Computed values

Crystal, Space group, Functional, Result
Ru3IrO8, Immm, DFT (r2SCAN), mean Bader basin volume (Ru) 10.8 Å³; mean Bader basin volume (Ir) 11.9 Å³; mean Bader basin volume (O) 10.2 Å³
La3Pd4P4, Immm, DFT (r2SCAN), mean Bader basin volume (La) 20.9 Å³; mean Bader basin volume (Pd) 18.9 Å³; mean Bader basin volume (P) 19.3 Å³
VCo5Ni6, Immm, DFT (r2SCAN), mean Bader basin volume (V) 9.1 Å³; mean Bader basin volume (Co) 10.7 Å³; mean Bader basin volume (Ni) 11.2 Å³
LiMg2Ir, Fm-3m, DFT (r2SCAN), mean Bader basin volume (Li) 3.5 Å³; mean Bader basin volume (Mg) 6.4 Å³; mean Bader basin volume (Ir) 46.6 Å³
Sr2OIBr, C2/m, r2SCAN+rVV10, mean Bader basin volume (Sr) 19.6 Å³; mean Bader basin volume (O) 19.2 Å³; mean Bader basin volume (I) 53.6 Å³; mean Bader basin volume (Br) 44.1 Å³
FeSi4As4, P1, DFT (r2SCAN), mean Bader basin volume (Fe) 12.7 Å³; mean Bader basin volume (Si) 13.6 Å³; mean Bader basin volume (As) 23.6 Å³
Sc3Ru3Ge2B, P-62m, DFT (r2SCAN), mean Bader basin volume (Sc) 9.8 Å³; mean Bader basin volume (Ru) 18.5 Å³; mean Bader basin volume (Ge) 19.9 Å³; mean Bader basin volume (B) 8.9 Å³
Na3CdSbSe4, P21/c, r2SCAN+rVV10, mean Bader basin volume (Na) 9.8 Å³; mean Bader basin volume (Cd) 21.3 Å³; mean Bader basin volume (Sb) 26.8 Å³; mean Bader basin volume (Se) 38.3 Å³
Ag7Hf6F31, R-3, DFT (r2SCAN), mean Bader basin volume (Ag) 18.4 Å³; mean Bader basin volume (Hf) 9.1 Å³; mean Bader basin volume (F) 11.6 Å³
SrAu3Sn2, C2/m, DFT (r2SCAN), mean Bader basin volume (Sr) 18.8 Å³; mean Bader basin volume (Au) 24.6 Å³; mean Bader basin volume (Sn) 23.1 Å³
Sc2Se2S, Immm, DFT (r2SCAN), mean Bader basin volume (Sc) 10.5 Å³; mean Bader basin volume (Se) 32.2 Å³; mean Bader basin volume (S) 30.5 Å³
Sc5Mg2Cu2In, P4/mbm, DFT (r2SCAN), mean Bader basin volume (Sc) 14.4 Å³; mean Bader basin volume (Mg) 17.6 Å³; mean Bader basin volume (Cu) 35.2 Å³; mean Bader basin volume (In) 40.2 Å³